Computed values

compound	functional	remark	band offset VBM(film) − VBM(substrate) [eV]	band offset CBM(film) − CBM(substrate) [eV]
cubic MnO(100)/cubic CuI(100) heterojunction	r2SCAN+rVV10 with HSE06 band edges	-	-0.554	-0.100
tetragonal Ga2AsP(100) [zincblende (110)]/trigonal BaMg2As2(0001) heterojunction	r2SCAN+rVV10 with HSE06 band edges	-	0.270	0.456
R-3m RbSmO2(0001) on P-3m1 La2O3(0001), fit 2	r2SCAN+rVV10 with HSE06 band edges	4f levels left out	3.78	3.39
Fm-3m NaH(100) on P63/mmc InSe(0001)	r2SCAN+rVV10 with HSE06 band edges	-	0.494	4.27
orthorhombic Sb2Se3(100)/cubic CdTe(110) heterojunction	r2SCAN+rVV10 with HSE06 band edges	-	-0.211	-0.162
tetragonal TeO2(100)/cubic BaTe(100) heterojunction	r2SCAN+rVV10 with HSE06 band edges	-	-1.95	0.132
I-42d AgGaS2(103) on I-42m Ag2ZnSnS4(103)	r2SCAN+rVV10 with HSE06 band edges	-	-0.220	0.726
P4/nmm LaSF(001) on R-3m KYS2(0001)	r2SCAN+rVV10 with HSE06 band edges	-	-2.34	-3.24
monoclinic SrNb2O6(011)/orthorhombic BaZnOS(001) heterojunction, fit 2	r2SCAN+rVV10 with HSE06 band edges	-	-2.11	-0.976
orthorhombic Sc2S3(001)/hexagonal MoTe2(0001) heterojunction	r2SCAN+rVV10 with HSE06 band edges	-	-0.385	0.338
P-3m1 La2O3(01-11) on P63mc AlN(11-20)	r2SCAN+rVV10 with HSE06 band edges	-	-1.02	-1.39
R-3m KHoS2(0001) on I-42d AgAlSe2(101)	r2SCAN+rVV10 with HSE06 band edges	4f levels left out	1.98	2.85
cubic Cu3TaS4(110)/tetragonal CuInS2(110) heterojunction	r2SCAN+rVV10 with HSE06 band edges	-	-0.509	1.15
R-3m Cs2O(0001) on P42/mnm TiO2(100)	r2SCAN+rVV10 with HSE06 band edges	-	2.54	1.43
hexagonal In2Se3(10-10)/tetragonal CuInSe2(110) heterojunction	r2SCAN+rVV10 with HSE06 band edges	-	-0.825	0.298
hexagonal InN(0001)A/rhombohedral Sb2Te3(0001) heterojunction	r2SCAN+rVV10 with HSE06 band edges	-	-1.36	-0.891